formula	symmetry	case	theory	frequency of the lowest Γ-point optical mode (negative values denote imaginary frequencies) [cm⁻¹]
trigonal AlCo2Si2	P-3m1	(0001) in-plane biaxial strain of +2%	hybrid DFT (HSE06)	208.4